Crystal	Space group	Case	Functional	Remark	Result
AlGaNAs	P3m1, No. 156	(0001) biaxial strain, ε∥ = -3%, ε⊥ = 0	PBE	-	mean density of states in a window of roughly ±0.2 eV centred on EF 0.146 states/eV per atom; elastic strain energy 21.62 meV/atom; mean in-plane stress σ∥ (positive = tensile) -7.262 GPa
Mo4WZrN6	P3m1, No. 156	+2.4% axial strain in the [1-100] direction	PBEsol	-	volume 10.3 Å³ per atom
MnCdTe2	R3m, No. 160	-1.5% axial strain in the [11-20] direction	PBE	not the ground state	net spin moment 1.25 μB/atom
Nb2TaK3O9	Cm, No. 8	-	HSE06@PBE	-	calculated electronic band gap 3.88 eV
gallium monosulfide	-	2D sheet, biaxial strain ε∥ = +1.2%	RPBE	-	EA 4.31 eV
SrMg2As2	P-3m1	-	SCAN	-	CBM effective mass 0.38 m_e
MgZn2O3	P3m1	+1.5% biaxial strain in the (0001) plane	PBE	-	ε⊥ (normal to the (0001) plane) -1.069 %
MoTiTe4	P-6m2, No. 187	(0001) biaxial strain, ε∥ = +2.4%, ε⊥ = 0	rVV10	-	mean density of states in a window of roughly ±0.2 eV centred on EF 0.321 states/eV per atom; elastic strain energy 11.30 meV/atom; mean in-plane stress σ∥ (positive = tensile) 2.734 GPa